{"compound": "cinnabar mercury(II) telluride", "method": "HSE06 hybrid DFT", "calculated least direct gap [eV]": 1.19, "measured": "HgTe (zincblende, F-43m): band gap = 0.0 eV (298 K, zero-gap, direct)"}
{"compound": "As1 B4 P3", "space_group": "I-42m, No. 121", "method": "HSE06 hybrid DFT", "calculated least direct gap [eV]": 2.06, "calculated band gap with spin-orbit coupling [eV]": 1.87}
{"compound": "Cu1 Na1 S4 Ta2", "space_group": "R3m, No. 160", "method": "HSEsol", "calculated least direct gap [eV]": 1.16, "calculated band gap with spin-orbit coupling [eV]": 0.46, "density [g/cm³]": 7.25, "energy above competing phases [meV/atom]": 31}
{"compound": "Be1 Li2 O2", "space_group": "I-42d, No. 122", "method": "HSE06 hybrid DFT", "calculated least direct gap [eV]": 7.48}
{"compound": "As1 Cd1 In1 S1", "space_group": "R3m, No. 160", "method": "HSE06 hybrid DFT", "calculated least direct gap [eV]": 0.92, "calculated band gap with spin-orbit coupling [eV]": 0.79}
{"compound": "O3 Sr2 Zn1", "space_group": "Pnma, No. 62", "method": "HSE06 hybrid DFT", "calculated least direct gap [eV]": 4.05}
{"compound": "F8 Sb2 Zn1", "space_group": "C2/m, No. 12", "method": "HSE06 hybrid DFT", "calculated least direct gap [eV]": 5.87, "calculated band gap with spin-orbit coupling [eV]": 5.63}
{"compound": "InO(NO3)", "space_group": "P21/c", "method": "HSE06 hybrid DFT", "calculated least direct gap [eV]": 4.19, "calculated band gap with spin-orbit coupling [eV]": 3.90}
{"compound": "chopinite Mg3(PO4)2", "space_group": "P21/c", "method": "HSE06 hybrid DFT", "calculated least direct gap [eV]": 7.30}
{"compound": "ordered Rb0.5Li0.5O", "space_group": "C2/m, No. 12", "method": "HSE06 hybrid DFT", "calculated least direct gap [eV]": 4.46, "calculated band gap with spin-orbit coupling [eV]": 4.46}
{"compound": "Al2 Si1 Te1", "space_group": "I-42d, No. 122", "method": "HSE06+D3", "calculated least direct gap [eV]": 1.51, "calculated band gap with spin-orbit coupling [eV]": 1.39, "density [g/cm³]": 3.43, "energy above competing phases [meV/atom]": 70}
{"compound": "Bi2 O13 Ti5", "space_group": "P-1, No. 2", "method": "HSE06 hybrid DFT", "calculated least direct gap [eV]": 3.87, "calculated band gap with spin-orbit coupling [eV]": 3.52}
{"compound": "Al1 Ga1 In2 Sb4", "space_group": "I-4, No. 82", "method": "HSE06 hybrid DFT", "calculated least direct gap [eV]": 0.85, "density [g/cm³]": 5.29}
{"compound": "Cs4 F12 Pb2 Sb1 Tl1", "space_group": "R-3, No. 148", "method": "HSE06 hybrid DFT", "calculated least direct gap [eV]": 4.43, "calculated band gap with spin-orbit coupling [eV]": 3.57, "density [g/cm³]": 5.42, "energy above competing phases [meV/atom]": 31}
{"compound": "Os1 S1 Se1", "space_group": "Pmn21, No. 31", "method": "HSE06 hybrid DFT", "calculated least direct gap [eV]": 1.12, "calculated band gap with spin-orbit coupling [eV]": 0.66}
{"compound": "Ga4 In10 Se21", "space_group": "P31c, No. 159", "method": "HSE06 hybrid DFT", "calculated least direct gap [eV]": 1.40}
{"compound": "Ba1 Pd1 Se4 Sn1", "space_group": "I4/mcm, No. 140", "method": "HSE06 hybrid DFT", "calculated least direct gap [eV]": 1.82, "calculated band gap with spin-orbit coupling [eV]": 1.68}
{"compound": "Cs1 Mo1 S2 Se2 Ta1", "space_group": "Pmm2, No. 25", "method": "HSE06 hybrid DFT", "calculated least direct gap [eV]": 1.84, "calculated band gap with spin-orbit coupling [eV]": 1.66}
{"compound": "Al1 Fe2 V1", "space_group": "R3m, No. 160", "method": "HSE06 hybrid DFT", "calculated least direct gap [eV]": 1.18}
{"compound": "silicon monoselenide (SiSe)", "space_group": "Cmcm, No. 63", "method": "HSE06+D3", "calculated least direct gap [eV]": 0.50, "calculated band gap with spin-orbit coupling [eV]": 0.42, "density [g/cm³]": 3.79, "energy above competing phases [meV/atom]": 47}
{"compound": "YHO", "space_group": "Pnma", "method": "HSE06 hybrid DFT", "calculated least direct gap [eV]": 4.72, "calculated band gap with spin-orbit coupling [eV]": 3.97, "measured": "YHO (fcc): optical gap = 3.6 eV (film, direct allowed transitions, approximate value)"}
{"compound": "lithium tetraselenophosphate (Li3PSe4)", "space_group": "Pmn21, No. 31", "method": "HSE06 hybrid DFT", "calculated least direct gap [eV]": 2.99, "calculated band gap with spin-orbit coupling [eV]": 2.87}
{"compound": "Bi2 Mo1 O6", "space_group": "P-421m, No. 113", "method": "HSE06 hybrid DFT", "calculated least direct gap [eV]": 3.28}
{"compound": "Au2 Se4 Sn1 Sr1", "space_group": "I222, No. 23", "method": "HSE06 hybrid DFT", "calculated least direct gap [eV]": 1.33}